DFT results

transition-state theory on RPBE//r2SCAN+rVV10 predicts that the etch step (*Ge)2(*SiH)GeH + HCl(g) → (*Ge)2(*SiH)GeCl + H2(g) (HCl replacing H) on Si₀.₅Ge₀.₅(100)(2×1) with one H per dimer atom (1.22 nm² surface cell) (remark: r2SCAN+rVV10 missed its lab check on barriers; one random arrangement of the alloy) has a log10 r (r in s⁻¹ per free site) from the gas phase at 1 Torr, 25 °C of -20.6, a log10 r (r in s⁻¹ per free site) from the gas phase at 1 Torr, 250 °C of -10.2 and a log10 r (r in s⁻¹ per free site) from the gas phase at 1 Torr, 600 °C of -4.6.
transition-state theory on HSE06-D3(BJ)//r2SCAN+rVV10 gives the etch step (*O)3SiF + HCl(g) → (*O)2SiClF + *OH (HCl breaking the Si-O back bond) on (101)-oriented SiO₂ in the alpha-cristobalite phase with 4.9 surface F atoms per nm² (1.63 nm² surface cell) (remark: r2SCAN+rVV10 missed its lab check on barriers) a log₁₀ of the barrier-crossing rate (s⁻¹ per free site) from the gas phase at 25 °C and 1 Torr of -20.3, a log₁₀ of the barrier-crossing rate (s⁻¹ per free site) from the gas phase at 250 °C and 1 Torr of -10.6, a log₁₀ of the barrier-crossing rate (s⁻¹ per free site) from the gas phase at 600 °C and 1 Torr of -5.3, a base-10 logarithm of the first-order rate constant in s⁻¹ for reaction of the adsorbed reactant at 25 °C of -15.0 and a base-10 logarithm of the first-order rate constant in s⁻¹ for reaction of the adsorbed reactant at 250 °C of -4.2.
transition-state theory on rev-vdW-DF2//r2SCAN+rVV10 gives the etch step *In + *PH2 + HF(g) → *In-F + PH3(g) (HF turning PH2 into PH3; once the site has reacted with 1 HF) on InP(100)-(2×2), ending in P dimers with one H each (1.39 nm² surface cell) (remark: not checked against measurements; a spin crossing wasn't calculated; the products lie above the transition state) a log10 r (r in s⁻¹ per free site) from the gas phase at 1 Torr, 25 °C of 2.0, a log10 r (r in s⁻¹ per free site) from the gas phase at 1 Torr, 250 °C of 2.2, a log10 r (r in s⁻¹ per free site) from the gas phase at 1 Torr, 600 °C of 2.3, a log10 of the first-order rate constant in s⁻¹ for reaction of the adsorbed reactant at 25 °C of 3.6, a log10 of the first-order rate constant in s⁻¹ for reaction of the adsorbed reactant at 250 °C of 7.1 and a log10 of the first-order rate constant in s⁻¹ for reaction of the adsorbed reactant at 600 °C of 9.0.
transition-state theory on HSE06-D3(BJ)//r2SCAN+rVV10 gives the reaction SiHCl3(g) → SiCl3* + H* (dissociative adsorption) at the two atoms of one dimer (bare Ge and bare Ge) on otherwise hydrogen-terminated Ge(001) 2x1 surface (2.56 nm² surface cell) (remark: r2SCAN+rVV10 missed its lab check on barriers) a log10 r (r in s⁻¹ per free site), from the gas phase at 1 Torr and 300 °C of 0.6, a log10 r (r in s⁻¹ per free site), from the gas phase at 1 Torr and 400 °C of 0.7, a log10 r (r in s⁻¹ per free site), from the gas phase at 1 Torr and 500 °C of 0.8, a log₁₀ of the first-order rate constant for reaction from the adsorbed state, in s⁻¹, at 300 °C of 7.1, a log₁₀ of the first-order rate constant for reaction from the adsorbed state, in s⁻¹, at 400 °C of 7.8 and a log₁₀ of the first-order rate constant for reaction from the adsorbed state, in s⁻¹, at 500 °C of 8.3.
transition-state theory on rev-vdW-DF2//r2SCAN+rVV10 predicts that the reaction Ge2H6(g) + H* → GeH3* + GeH4(g) (exchange with a surface group; the molecule's Ge atom gives one of its own H atoms to the leaving group, and takes the surface's) at a surface Si atom on Si(001)-(2×1)-H surface, one C atom located just below the surface reaction site (2.36 nm² surface cell) (remark: not checked against measurements) has a log10 r (r in s⁻¹ per free site), from the gas phase at 1 Torr and 400 °C of -5.3, a log10 r (r in s⁻¹ per free site), from the gas phase at 1 Torr and 600 °C of -3.3, a log10 r (r in s⁻¹ per free site), from the gas phase at 1 Torr and 800 °C of -2.0, a log10 r (r in s⁻¹ per free site), from the gas phase at 1 Torr and 1000 °C of -1.1, a log₁₀ of the first-order rate constant for reaction from the adsorbed state, in s⁻¹, at 400 °C of 3.5 and a log₁₀ of the first-order rate constant for reaction from the adsorbed state, in s⁻¹, at 600 °C of 5.9.
transition-state theory on rev-vdW-DF2//r2SCAN+rVV10 predicts that the ligand transfer F* + SnCl4 → Cl* + SnFCl3, which hands Cl to a top Hf atom (originally bonded to 5 F and 1 O) on a-HfO₂ with 6.7 F/nm² (1.19 nm² surface cell) (remark: r2SCAN+rVV10 missed its lab check on barriers; a higher saddle may lie on the way; a lower path may exist; one patch of a glass that a learned potential made; the barrier may be largely the molecule's release from another site; the products lie above the transition state; the surface is metastable, as it has a lower form) has a log10 r (r in s⁻¹ per free site) from the gas phase at 1 Torr, 150 °C of -0.5, a log10 r (r in s⁻¹ per free site) from the gas phase at 1 Torr, 250 °C of -0.5, a log10 r (r in s⁻¹ per free site) from the gas phase at 1 Torr, 350 °C of -0.4, a log10 of the first-order rate constant in s⁻¹ for reaction of the adsorbed reactant at 150 °C of 2.3, a log10 of the first-order rate constant in s⁻¹ for reaction of the adsorbed reactant at 250 °C of 4.1 and a log10 of the first-order rate constant in s⁻¹ for reaction of the adsorbed reactant at 350 °C of 5.4.
transition-state theory on RPBE//r2SCAN+rVV10 predicts that the reaction Ge2H6(g) + H* → GeH3* + GeH4(g) (exchange with a surface group; the molecule's Ge atom gives one of its own H atoms to the leaving group, and takes the surface's) at a surface Si atom at a step's edge on H-covered Si(001)-2×1 with unrebonded SB steps (4.73 nm² surface cell) (remark: not checked against measurements) has a log10 r (r in s⁻¹ per free site), from the gas phase at 1 Torr and 400 °C of -9.3, a log10 r (r in s⁻¹ per free site), from the gas phase at 1 Torr and 600 °C of -6.4, a log10 r (r in s⁻¹ per free site), from the gas phase at 1 Torr and 800 °C of -4.5 and a log10 r (r in s⁻¹ per free site), from the gas phase at 1 Torr and 1000 °C of -3.2.
transition-state theory on HSE06-D3(BJ)//r2SCAN+rVV10 gives the etch step (*N)2(*NH)Si(OH) + HCl(g) → (*N)2(*NH)SiCl + H2O(g) (HCl replacing OH) on β-Si3N4(0001) with 6.0 OH and 6.0 NH per nm² (1.50 nm² cell) (remark: r2SCAN+rVV10 missed its lab check on barriers; a lower path may exist; the surface is metastable, as it has a lower form) a log₁₀ of the barrier-crossing rate (s⁻¹ per free site) from the gas phase at 25 °C and 1 Torr of -25.3, a log₁₀ of the barrier-crossing rate (s⁻¹ per free site) from the gas phase at 250 °C and 1 Torr of -13.4, a log₁₀ of the barrier-crossing rate (s⁻¹ per free site) from the gas phase at 600 °C and 1 Torr of -7.0, a base-10 logarithm of the first-order rate constant in s⁻¹ for reaction of the adsorbed reactant at 25 °C of -20.8, a base-10 logarithm of the first-order rate constant in s⁻¹ for reaction of the adsorbed reactant at 250 °C of -6.6 and a base-10 logarithm of the first-order rate constant in s⁻¹ for reaction of the adsorbed reactant at 600 °C of 1.0.